First-principles data

WC gives the (11-20) surface plane of Au3Cu (space group R-3m) (film 8.5 angstroms in thickness) a N(E) within ~0.2 eV of E_F of 0.311 states/eV per atom.
PBEsol gives K2MgCoH6 (space group P-3m1) a N(E) within ~0.2 eV of E_F of 0.288 states/eV per atom, an arithmetic mean of the Voigt and Reuss shear moduli of 15.69 GPa, a modulus of elasticity (Hill average) of 38.21 GPa, an elastic stiffness constant C11 of 36.91 GPa, an elastic stiffness constant C12 of 12.81 GPa and an elastic stiffness constant C13 of 1.42 GPa.
PBEsol+SOC predicts that the (111) surface plane of cobalt (space group Fm-3m) (film 4.0 angstroms in thickness) has a N(E) within ~0.2 eV of E_F of 0.787 states/eV per atom, a maximum local spin moment of 1.697 μB and a maximum absolute site-resolved orbital moment m_orb of 0.078 μB.
HSE06 gives HfAgZn (space group P-62m) a N(E) within ~0.2 eV of E_F of 0.384 states/eV per atom.